r²SCAN+rVV10 predicts that F$_2$/GaN(0001) with OH and H$_2$O on the top-layer Ga atoms in a 3:1 ratio (coverage 0.95 × 10¹⁴ cm⁻², molecular state) (remark: not checked against measurements; the slab has an unscreened polarization field; the surface is metastable, as it has a lower form; at best metastable, as a reacted form is lower in r2SCAN+rVV10) has an adsorption energy E$_{ads}$ (negative = exothermic) of -0.32 eV.
r²SCAN+rVV10 gives an O atom (in a molecule with no bond to the surface; bonded to C and Si; accepting an H bond from O; one of 2 alike) of intact adsorbed SiMe2(OMe)2 on OH-terminated α-cristobalite SiO$_2$(101) bearing 4.9 single Si–OH groups per square nanometer (surface coverage 0.61 nm⁻²) an internuclear distance of the oxygen-carbon bond of 1.43 Å, an internuclear distance of the oxygen-silicon bond of 1.65 Å, a H···A distance as acceptor A in O–H···A of 1.78 Å and a height above the topmost non-hydrogen atom of the adsorbate-free surface of 1.4 Å.
r²SCAN on r²SCAN+rVV10 geometries gives the reaction Al-O + HCl → Al-Cl + H-O of one molecule with one Al-O bond in amorphous Zr2Al2O7 (at one 2.08 Å bond picked as typical, with the attacked Al bonded to 5 O, and the leaving O to 2 Al and 2 Zr at angles of 91°, 94° and 109° to the bond) (remark: the same calculation in r2SCAN+rVV10 missed its lab check on reaction energies; a learned potential made the glass; other bonds change too; the search is unsure in glasses with a metal; the molecule falls apart with no barrier) an E(product) − E(empty glass) − E(free molecule) of 2.22 eV.
HSE06 ΔSCF on r²SCAN+rVV10 geometries gives a C atom (in CH3; bonded to 3 H, and to Si of the surface) of reacted AlMeCl2 (split into AlCl3 (with Cl from the slab, with no bond to the surface) and CH3 (on Si)) on Cl-terminated Si(100)-(2×1) (one Cl per dimer atom) (surface coverage 0.85 nm⁻²) (remark: not checked against measurements; other products may be lower) a core-level C 1s binding-energy shift (relative to C bonded to 3 H and Al in gaseous AlMeCl2) of -0.72 eV.
r²SCAN+rVV10 gives the band of the antisymmetric Ti-N stretch of N bonded to two C and Ti (mixed with the rock of CH3 bonded to N; one mode per cell) at the reacting site after the step Ti(NMe2)4 → Ti(NMe2)3* + NMe2* on Ru(0001) with a (2×2) O adlayer at quarter-monolayer coverage in hcp hollows (cell area 1.0 nm²) (remark: not checked against measurements; the product may have lower forms) a surface-normal component of the infrared intensity per cell of 2.3 km/mol.
PBEsol on HSE06 geometries predicts that In$_{\mathrm{Sn}}$–In$_{\mathrm{Sn}}$ in cassiterite (SnO$_2$) (Q = -1, S = 1/2, point group ~Cs) has a total spin population on the In atoms of -0.01 electrons, a total spin population on the O atoms of 1.03 electrons and a total spin population on the Sn atoms of -0.02 electrons.
r²SCAN+rVV10 gives a neutral Be atom on Al's site in bare AlN (11$\bar{2}$0) surface (1.07 nm² supercell) (remark: includes a rearrangement of the surface; its k-points omit Γ, so the gap may be too wide) a calculated gap of the thin slab with its surface states (with Be in the third atomic layer) of 0.07 eV, a calculated gap of the thin slab with its surface states (with Be in the fourth atomic layer) of 0.84 eV and a calculated gap of the thin slab with its surface states (with Be in the fifth atomic layer) of 0.85 eV.
r²SCAN on HSE06 geometries gives W on Hf's site next to a vacancy of Hf in monoclinic HfO2 (P21/c) (charge -1, spin 1/2, about C1 symmetry, nucleus: O with 3 Hf at 2.05 to 2.15 Å, 2.57 Å from the atom with the most spin) (remark: this charge is never the stable one; in a test radical the isotropic part was over 25% off the all-electron value) an isotropic part of the ¹⁷O hyperfine tensor of -17.6 MHz and a uniaxial hyperfine constant b of the oxygen-17 nucleus (A∥ = a + 2b) of -13.8 MHz.
r²SCAN+rVV10//rev-vdW-DF2 predicts that H$_2$O adsorbed on an Ir(111) slab already carrying 2.5 Me-amd per nm² (1.61 nm² cell, Me-amd: N,N'-dimethylacetamidinate) (remark: the same calculation in rev-vdW-DF2 missed its lab check on clean surfaces; the clean surface's cell may differ in width; it binds differently on the clean surface) has a change in adsorbate binding energy from the clean surface (positive = weakened, negative = strengthened) of 0.08 eV.
binary-encounter-Bethe (BEB) theory on Hartree-Fock orbitals with an ωB97M-V threshold gives gaseous GeEtCl2 (name: dichloro(ethyl)germanium) (remark: this method missed its lab check) a total electron ionization (EI) cross-section maximum of 14.7 Å².
optB86b-vdW on r²SCAN geometries gives gallium diffusion via vacancies in cubic OsAl (Pm$\bar{3}$m, #221) (on the Os sublattice, in a pair with one Os vacancy) (remark: the same calculation in r2SCAN missed its lab check; an upper bound) a Q at fixed vacancy concentration of 2.71 eV.
LC-ωPBE-D3(BJ)/SMD//B3LYP-D4 with no outer waters gives the aqueous reaction [WO$_3$(OH)]⁻ + C$_9$H$_7$NO → [WO$_2$(C$_9$H$_6$NO)(OH)$_2$]⁻ (ligand, in any protonation state: 8-hydroxyquinolinate) (remark: not checked against measurements, and ωB97M-V/SMD's mean absolute error on binding constants is 9.3 log units) a log K at 25 °C of 3.9.